Simulation summary

crystal & functional & remark & result \\
\hline
glassy Al$_{14.6}$La$_{13.4}$Hf$_{12.6}$O$_{44}$N$_{15.5}$ & DFT-r2SCAN & a learned potential made the glass & low-frequency dielectric constant 19.042 \\
glassy In$_{12.7}$Sn$_{11.4}$W$_{6}$Si$_{3.3}$O$_{66.6}$ & r2SCAN+rVV10 & a learned potential made the glass & harmonic c$_{V}$ at 100 K 0.161 J/(g K); harmonic c$_{V}$ at 150 K 0.233 J/(g K); harmonic c$_{V}$ at 200 K 0.289 J/(g K); harmonic c$_{V}$ at 250 K 0.332 J/(g K); harmonic c$_{V}$ at room temperature 0.364 J/(g K); harmonic c$_{V}$ at 400 K 0.407 J/(g K) \\